Calculations on Pb<sub>4</sub>O<sub>2</sub>SBr<sub>2</sub> (C2/m) with PBEsol yield a lowest optical phonon frequency at Γ (imaginary shown as negative) of 45.81 1/cm.

Calculations on ZrPt<sub>5</sub>Zn<sub>4</sub> (P4/mmm) with PET-OMAD-S (machine-learned potential) yield a lowest optical phonon frequency at Γ (imaginary shown as negative) of 43.71 1/cm.

Calculations on Pd2Ni (I4/mmm) with PBEsol yield a lowest optical phonon frequency at Γ (imaginary shown as negative) of 133.3 1/cm.

With PET-OMat-S (machine-learned potential), we obtain for HfTiCoIn (P4mm) a lowest optical phonon frequency at Γ (imaginary shown as negative) of 80.55 1/cm.

Calculations on Au<sub>3</sub>Ag<sub>4</sub>In<sub>2</sub> (C2/m) with PBEsol yield a lowest optical phonon frequency at Γ (imaginary shown as negative) of 49.58 1/cm.

Calculations on IrCoGe<sub>2</sub> (Fm-3m) with PET-OMat-S (machine-learned potential) yield a lowest optical phonon frequency at Γ (imaginary shown as negative) of 126.0 1/cm.

Calculations on Ti3Pd2 (P4/mmm) with MACE-MPA-0 (machine-learned potential) yield a lowest optical phonon frequency at Γ (imaginary shown as negative) of 49.07 1/cm.

With PBEsol, we obtain for Pt<sub>2</sub>Cu<sub>13</sub> (P-1) a lowest optical phonon frequency at Γ (imaginary shown as negative) of 94.00 1/cm.

Calculations on Rb<sub>2</sub>TeSe<sub>2</sub> (Cmc2<sub>1</sub>) with PBEsol yield a lowest optical phonon frequency at Γ (imaginary shown as negative) of 49.28 1/cm.

With PBEsol, we obtain for SrMgPdGe<sub>2</sub> (I-4m2) a lowest optical phonon frequency at Γ (imaginary shown as negative) of 87.52 1/cm.

With PET-MAD-S 1.6 (machine-learned potential), we obtain for BeZnGe<sub>2</sub>As<sub>4</sub> (I-42m) a lowest optical phonon frequency at Γ (imaginary shown as negative) of 88.96 1/cm.

With PBEsol, we obtain for SrCuAsF (P4/nmm) a lowest optical phonon frequency at Γ (imaginary shown as negative) of 53.07 1/cm.

With SevenNet-0+D3(BJ) (machine-learned potential), we obtain for Sr2ZnPBi (P21/m) a lowest optical phonon frequency at Γ (imaginary shown as negative) of 30.98 1/cm.

Calculations on Sr2Cu (Pnma) with PBEsol yield a lowest optical phonon frequency at Γ (imaginary shown as negative) of 22.78 1/cm.

Calculations on CdZn<sub>2</sub>Te<sub>3</sub> (Imm2) with PET-OMat-S (machine-learned potential) yield a lowest optical phonon frequency at Γ (imaginary shown as negative) of 41.46 1/cm.

With PBEsol, we obtain for Ni<sub>2</sub>Cu<sub>3</sub>Al<sub>3</sub> (P-62m) a lowest optical phonon frequency at Γ (imaginary shown as negative) of 85.29 1/cm.

Calculations on AgInSn (P2/m) with MACE-MPA-0 (machine-learned potential) yield a lowest optical phonon frequency at Γ (imaginary shown as negative) of 34.11 1/cm.

With EAM (force field), we obtain for WPd<sub>3</sub> (Pmmn) a lowest optical phonon frequency at Γ (imaginary shown as negative) of 64.29 1/cm.

With PBEsol, we obtain for ZrCrAlC (P-6m2) a lowest optical phonon frequency at Γ (imaginary shown as negative) of 74.59 1/cm.

Calculations on NbMo<sub>6</sub> (R-3) with PBEsol yield a lowest optical phonon frequency at Γ (imaginary shown as negative) of 168.3 1/cm.

With MACE-MPA-0 (machine-learned potential), we obtain for ordered PtGe<sub>0.5</sub>Si<sub>0.5</sub> (Pmc2<sub>1</sub>) a lowest optical phonon frequency at Γ (imaginary shown as negative) of 11.44 1/cm.

With PBEsol, we obtain for Ti2SnN (P63/mmc) a lowest optical phonon frequency at Γ (imaginary shown as negative) of 70.40 1/cm.

Calculations on PtPd<sub>5</sub> (P-6m2) with EAM (force field) yield a lowest optical phonon frequency at Γ (imaginary shown as negative) of 35.91 1/cm.

With EAM (force field), we obtain for Co<sub>2</sub>Ag<sub>2</sub>Cu<sub>3</sub> (C2/m) (remark: doubtful: it relaxed to a cell whose proportions differ from the given one's by over 8%) a lowest optical phonon frequency at Γ (imaginary shown as negative) of 98.13 1/cm.

Calculations on Pt<sub>3</sub>Ni<sub>4</sub> (R3m) with PET-OMat-S (machine-learned potential) yield a lowest optical phonon frequency at Γ (imaginary shown as negative) of 40.22 1/cm.

Calculations on YHf<sub>2</sub>Zr<sub>3</sub>N<sub>6</sub> (C2/m) with PBEsol yield a lowest optical phonon frequency at Γ (imaginary shown as negative) of 114.3 1/cm.

Calculations on CoGa<sub>2</sub> (I4/mmm) with MACE-MPA-0 (machine-learned potential) yield a lowest optical phonon frequency at Γ (imaginary shown as negative) of 99.43 1/cm.

Calculations on Sc<sub>2</sub>RuNi (P4/mmm) with PET-OMat-S (machine-learned potential) yield a lowest optical phonon frequency at Γ (imaginary shown as negative) of 139.5 1/cm.

With PET-OMat-S (machine-learned potential), we obtain for Y<sub>5</sub>CN<sub>4</sub> (R-3m) a lowest optical phonon frequency at Γ (imaginary shown as negative) of 83.66 1/cm.

Calculations on Sr<sub>2</sub>FeNbO<sub>6</sub> (P2<sub>1</sub>/c) with PBEsol (remark: not the ground state) yield a lowest optical phonon frequency at Γ (imaginary shown as negative) of 55.93 1/cm.

Calculations on LaAu2ZnGa2 (P-3m1) with PET-MAD-S 1.6 (machine-learned potential) yield a lowest optical phonon frequency at Γ (imaginary shown as negative) of 39.88 1/cm.

With PBEsol, we obtain for Y<sub>5</sub>ZrN<sub>6</sub> (C2/m) a lowest optical phonon frequency at Γ (imaginary shown as negative) of 148.4 1/cm.